When a short-circuited Mo(110)/Hf0.5Zr0.5O2(001)/Mo(110) capacitor with a polar Pca2_1 film (8 cation planes thick, ordered alloy, bcc Mo strained to fit the film, single domain, polarization counted from cubic fluorite, with In in place of all the outermost cations and 1/2 O removed for each outermost cation at its top interface, polarized toward the top interface, at the interface that the polarization points toward) is calculated with r2SCAN+rVV10 (remark: not checked against measurements; an interface reacted), the areal density of contacts from the film's O to the electrode's Mo is 11.4 per nm², the shortest length of contacts from the film's O to the electrode's Mo is 2.00 Å, the mean length of contacts from the film's O to the electrode's Mo is 2.08 Å, the areal density of contacts from the film's In to the electrode's Mo is 18.9 per nm², the shortest length of contacts from the film's In to the electrode's Mo is 2.77 Å and the mean length of contacts from the film's In to the electrode's Mo is 2.99 Å.